Computed values

compound	space group	case	method	remark	result
1T-hafnium ditelluride	P3̄m1	-	rev-vdW-DF2	-	density of states within about 0.4 eV of the Fermi level 0.214 states/eV per atom
A15 niobium stannide	Pm3̄n	neutral Nb on the Sn site (NbSn), supercell size: 32 atoms	PBEsol	doubtful: the average over energy may be far from the value at the Fermi level itself, and can even change the other way	density of states within about 0.4 eV of the Fermi level 0.980 states/eV per atom
β-TiCl3	P63/mcm	Ru substituting for Ti, 1 in 6	PBE	doubtful	density of states within about 0.4 eV of the Fermi level 0.494 states/eV per atom
W2GeSi3	Aem2	Al substituting for Si (next to 5 Si and 5 W), 16.7% Al	vdW-DF-cx	-	density of states within about 0.4 eV of the Fermi level 0.237 states/eV per atom
monoclinic Ti₂GeSi₃	C2	-	r²SCAN	-	density of states within about 0.4 eV of the Fermi level 0.335 states/eV per atom
monoclinic Si₃CGe₂	Cm	neutral Si-site vacancy (VSi) (site 3 of 6), supercell size: 36 atoms	GFN1-xTB (tight binding)	-	density of states within about 0.4 eV of the Fermi level 0.196 states/eV per atom
rhombohedral Bi₃Fe₂NiS₈	R3m	-	PBE	doubtful	density of states within about 0.4 eV of the Fermi level 0.680 states/eV per atom; spin polarisation near the Fermi level -6.91 %; largest spin moment on one atom 3.240 μB; energy of mixing from Bi3Fe3S8 and Bi3Ni3S8 in the R-3m structure -14.52 meV/atom
L10 VIr	P4/mmm	neutral Ir vacancy, under +0.75% of biaxial strain in the (001) plane, 32-atom cell	optB88-vdW	-	density of states within about 0.4 eV of the Fermi level 1.080 states/eV per atom
rhombohedral Li₄CaCdGe₂	R3̄m	Sc-for-Ca substitution (ScCa), 1 of 4 replaced	PBE	-	density of states within about 0.4 eV of the Fermi level 0.268 states/eV per atom
rhombohedral GaAlPSb	R3m	Mg-for-Al substitution (MgAl), 1 of 7 replaced	PBE	-	density of states within about 0.4 eV of the Fermi level 0.129 states/eV per atom
IrCuAl2	P4/mmm	Zn substituting for Al, 6.25% Zn	r²SCAN	-	density of states within about 0.4 eV of the Fermi level 0.249 states/eV per atom
trigonal NbW₂MoSe₈	P3m1	-	r²SCAN	-	density of states within about 0.4 eV of the Fermi level 0.204 states/eV per atom
triclinic TaNbRe₂Si₈	P1̄	-	LAK	-	density of states within about 0.4 eV of the Fermi level 0.168 states/eV per atom
orthorhombic Na₂PdAuPb₂	F222	-	PBE	-	density of states within about 0.4 eV of the Fermi level 0.334 states/eV per atom
tetragonal LaRu₂Si₂	I4/mmm	Ni-for-Si substitution (NiSi), 1 of 10 replaced	TPSS	-	density of states within about 0.4 eV of the Fermi level 0.600 states/eV per atom
Ni3Sn-type lanthanum trialuminide	-	-	PBE	-	density of states within about 0.4 eV of the Fermi level 0.345 states/eV per atom; highest zone-centre vibration of the computed cell 313.8 cm⁻¹
covellite cupric sulfide	P6₃/mmc	neutral S-site vacancy (VS) (4-fold site), supercell size: 36 atoms	r²SCAN	-	density of states within about 0.4 eV of the Fermi level 0.389 states/eV per atom
tetragonal Lu₂Pd₂In	P4/mbm	-	PBEsol	-	density of states within about 0.4 eV of the Fermi level 0.572 states/eV per atom
trigonal HfTi₄Se₁₀	P3̄m1	neutral Ti-site vacancy (VTi) (site 1 of 2), supercell size: 45 atoms	optB88-vdW	-	density of states within about 0.4 eV of the Fermi level 0.409 states/eV per atom
Be3CuO4	Amm2	F substituting for O (next to 4 Be), 1 in 16	PBE	doubtful	density of states within about 0.4 eV of the Fermi level 0.228 states/eV per atom; spin polarisation near the Fermi level -59.24 %
Ge2BiGaTe5	P3m1	Br substituting for Te (site 4 of 5), 20% Br	r²SCAN	-	density of states within about 0.4 eV of the Fermi level 0.269 states/eV per atom
NiAs-type ScTe	P63/mmc	under +1% of biaxial strain in the (0001) plane	PBE	-	density of states within about 0.4 eV of the Fermi level 0.745 states/eV per atom
monoclinic SnPtSe₄	P2/m	Zr-for-Sn substitution (ZrSn), 1 of 4 replaced	r2SCAN+rVV10	-	density of states within about 0.4 eV of the Fermi level 0.067 states/eV per atom
rhombohedral Au₄SnBi	R3	-	PBEsol	-	density of states within about 0.4 eV of the Fermi level 0.327 states/eV per atom
monoclinic trinickel tetraselenide	-	-	LDA	-	density of states within about 0.4 eV of the Fermi level 0.629 states/eV per atom
AuCu3Sn4	P-3m1	Ge substituting for Sn (next to 3 Au and 3 Cu), 25% Ge	WC	-	density of states within about 0.4 eV of the Fermi level 0.334 states/eV per atom
cubic LiMgPtSn	F4̄3m	Zn-for-Mg substitution (ZnMg), 1 of 8 replaced	TPSS	-	density of states within about 0.4 eV of the Fermi level 0.253 states/eV per atom
TaMoS2Se2	P-6m2	-	PBE+D3(BJ)	-	density of states within about 0.4 eV of the Fermi level 0.367 states/eV per atom
rhombohedral AuCuSn₂	R3	neutral Cu-site vacancy (VCu) (site 3 of 3), supercell size: 24 atoms	SCAN	-	density of states within about 0.4 eV of the Fermi level 0.355 states/eV per atom
alpha-stannous oxide	-	-	revPBE+D3(BJ)	-	density of states within about 0.4 eV of the Fermi level 0.046 states/eV per atom
C16 Al₂Cu	-	Li-for-Cu substitution (LiCu), 1 of 8 replaced	LDA	-	density of states within about 0.4 eV of the Fermi level 0.338 states/eV per atom
rock-salt indium(III) nitride	Fm3̄m	neutral N-site vacancy (VN), supercell size: 32 atoms	PBE+D4	-	density of states within about 0.4 eV of the Fermi level 0.085 states/eV per atom